Computed values

When the reaction Mo(CO)6 → Mo(CO)5* + CO at a full inhibitor layer of iodoethane (bound by EtI + H* → C2H5* + HI; 4.5 per nm²), less one molecule per cell, on amorphous Al2O3 with 7.2 OH per nm² (1.11 nm² cell, gas at 10 Pa) is calculated with transition-state theory on rev-vdW-DF2//r2SCAN+rVV10 (remark: not checked against measurements; an unconfirmed saddle; one patch of a glass that a learned potential made; the separated products may be too high; the slab has a lower form; with estimated vibrations), the log10 of the net rate per site in s⁻¹ at 150 °C, ignoring competing reactions is -12.4, the log10 of the net rate per site in s⁻¹ at 250 °C, ignoring competing reactions is -10.1 and the log10 of the net rate per site in s⁻¹ at 350 °C, ignoring competing reactions is -8.6.